Calculated properties

1. HfSiO4 (space group I41/amd), Al on Si's site next to F on O's site, charge -1, spin 1/2, about Cs symmetry, nucleus: O with 1 Si at 1.60 Å and 2 Hf at 2.14 to 2.18 Å, 2.14 Å from the atom with the most spin: PBEsol on HSE06 geometries (remark: this charge is never the stable one; the sign means little, as η is near 1) ¹⁷O nuclear quadrupole coupling e²Qq/h 2.58 MHz